Simulation summary

DFT-LDA predicts that tetragonal ordered Ba0.75Ca0.25Te (space group P4/mmm, tetragonal) has a C33 of 91.06 GPa, a C44 of 12.22 GPa, a Voigt-Reuss-Hill Poisson ratio ν_VRH of 0.267, a polycrystalline longitudinal elastic wave velocity v_l of 3.491 km s⁻¹, a polycrystalline transverse sound velocity of 1.969 km s⁻¹ and an elastic-constant Debye temperature T_D of 193.3 K.
DFT (PBEsol) gives tetragonal ordered MgZnHf0.5Ti0.5Ir (space group P-4m2, tetragonal) a C33 of 184.7 GPa, a C44 of 85.00 GPa, a Voigt-Reuss-Hill Poisson ratio ν_VRH of 0.336, a polycrystalline longitudinal elastic wave velocity v_l of 4.546 km s⁻¹, a polycrystalline transverse sound velocity of 2.257 km s⁻¹ and an elastic-constant Debye temperature T_D of 301.9 K.
DFT (PBEsol) gives Al2PAs (space group R-3m) (on the lattice of Ga2PAs) a C33 of 171.8 GPa, a C44 of 29.37 GPa, a Voigt-Reuss-Hill Poisson ratio ν_VRH of 0.306, a polycrystalline longitudinal elastic wave velocity v_l of 6.576 km s⁻¹, a polycrystalline transverse sound velocity of 3.479 km s⁻¹ and an elastic-constant Debye temperature T_D of 415.9 K.
DFT (PBEsol) gives rhombohedral MgRu4Ti3 (space group R-3m, rhombohedral) a C33 of 308.8 GPa, a C44 of 99.26 GPa, a Voigt-Reuss-Hill Poisson ratio ν_VRH of 0.308, a polycrystalline longitudinal elastic wave velocity v_l of 6.255 km s⁻¹, a polycrystalline transverse sound velocity of 3.294 km s⁻¹ and an elastic-constant Debye temperature T_D of 453.1 K.
HSE06 hybrid DFT gives tetragonal Ba4BrPTe2 (space group I4/mmm, tetragonal) a C33 of 48.81 GPa, a C44 of 11.98 GPa, a Voigt-Reuss-Hill Poisson ratio ν_VRH of 0.260, a polycrystalline longitudinal elastic wave velocity v_l of 3.314 km s⁻¹, a polycrystalline transverse sound velocity of 1.889 km s⁻¹ and an elastic-constant Debye temperature T_D of 181.3 K.
DFT (PBEsol) gives tetragonal CdCu8 (space group I4/mmm, tetragonal) a C33 of 184.9 GPa, a C44 of 78.11 GPa, a Voigt-Reuss-Hill Poisson ratio ν_VRH of 0.351, a polycrystalline longitudinal elastic wave velocity v_l of 4.810 km s⁻¹, a polycrystalline transverse sound velocity of 2.306 km s⁻¹ and an elastic-constant Debye temperature T_D of 335.3 K.
N12 predicts that rhombohedral AuCa2P (space group R3m, rhombohedral) has a C33 of 58.73 GPa, a C44 of 17.62 GPa, a Voigt-Reuss-Hill Poisson ratio ν_VRH of 0.294, a polycrystalline longitudinal elastic wave velocity v_l of 3.627 km s⁻¹, a polycrystalline transverse sound velocity of 1.958 km s⁻¹ and an elastic-constant Debye temperature T_D of 219.6 K.
HISS gives IrTi4Al5 (space group P4/mmm) a C33 of 200.7 GPa, a C44 of 133.8 GPa, a Voigt-Reuss-Hill Poisson ratio ν_VRH of 0.212, a polycrystalline longitudinal elastic wave velocity v_l of 7.017 km s⁻¹, a polycrystalline transverse sound velocity of 4.244 km s⁻¹ and an elastic-constant Debye temperature T_D of 559.5 K.
HSE06 hybrid DFT gives trigonal CInNbTa (space group P-3m1, trigonal) a C33 of 309.6 GPa, a C44 of 125.3 GPa, a Voigt-Reuss-Hill Poisson ratio ν_VRH of 0.240, a polycrystalline longitudinal elastic wave velocity v_l of 5.626 km s⁻¹, a polycrystalline transverse sound velocity of 3.291 km s⁻¹ and an elastic-constant Debye temperature T_D of 435.5 K.
DFT (PBEsol) predicts that tetragonal Co3Pd2Si5 (space group P4/mmm, tetragonal) (cell parameters taken from Co3Ni2Si5) has a C33 of 405.3 GPa, a C44 of 105.3 GPa, a Voigt-Reuss-Hill Poisson ratio ν_VRH of 0.402, a polycrystalline longitudinal elastic wave velocity v_l of 7.122 km s⁻¹, a polycrystalline transverse sound velocity of 2.881 km s⁻¹ and an elastic-constant Debye temperature T_D of 442.0 K.
DFT-LDA gives trigonal Ba2GeTe3 (space group P-3m1, trigonal) (cell parameters taken from Ba2SnTe3) a C33 of 57.98 GPa, a C44 of 31.79 GPa, a Voigt-Reuss-Hill Poisson ratio ν_VRH of 0.260, a polycrystalline longitudinal elastic wave velocity v_l of 3.395 km s⁻¹, a polycrystalline transverse sound velocity of 1.933 km s⁻¹ and an elastic-constant Debye temperature T_D of 191.8 K.
DFT (PBEsol) predicts that hexagonal PtRhRu6 (space group P-6m2, hexagonal) has a C33 of 659.7 GPa, a C44 of 138.9 GPa, a Voigt-Reuss-Hill Poisson ratio ν_VRH of 0.279, a polycrystalline longitudinal elastic wave velocity v_l of 6.401 km s⁻¹, a polycrystalline transverse sound velocity of 3.543 km s⁻¹ and an elastic-constant Debye temperature T_D of 493.2 K.